DFT results

With r2SCAN, we obtain for Sc₆CO₂N₃ in C2/m an elastic stiffness C46 of -3.9 GPa.
With r²SCAN+rVV10, we obtain for C₇H₁₄N₂O₄ in P1̄ an elastic stiffness C11 of 29.0 GPa, an elastic stiffness C12 of 16.0 GPa, an elastic stiffness C13 of 16.2 GPa, an elastic stiffness C22 of 23.2 GPa, an elastic stiffness C23 of 10.9 GPa and an elastic stiffness C33 of 29.9 GPa.
With r2SCAN, we obtain for LiMoS₂ in P1̄ an elastic stiffness C45 of 0.3 GPa, an elastic stiffness C46 of -5.6 GPa and an elastic stiffness C56 of -0.9 GPa.
With r2SCAN, we obtain for δ-Y₂S₃ an elastic stiffness C44 of 39.4 GPa, an elastic stiffness C55 of 35.1 GPa, an elastic stiffness C66 of 24.6 GPa, an elastic stiffness C15 of -0.2 GPa, an elastic stiffness C25 of -0.7 GPa and an elastic stiffness C35 of 1.3 GPa.